DFT results

## bare Ru(0001), surface Ru atom (bonded to H and 9 Ru, and to C of the adsorbate; level with the adsorbate-free surface's top heavy atom; one of 2 alike) beside intact adsorbed Hf(MeCp)2Me(OMe), coverage 0.63 per nm²
r2SCAN ΔSCF on r2SCAN+rVV10 geometries results
remark: its lab check passed, but had no case like this; partly dissociated, with a bond stretched by over 18%; at best metastable, as a reacted form is lower
Ru 3d5/2 core-level binding energy (CLBE, Fermi-level reference, aligned to one measured peak): 279.68 eV
XPS chemical shift of Ru 3d5/2 from the substrate component: -0.31 eV
initial-state contribution to the substrate-referenced ruthenium 3d5/2 binding-energy shift: -0.27 eV
final-state term of ΔEB(Ru 3d5/2) relative to the substrate peak: -0.04 eV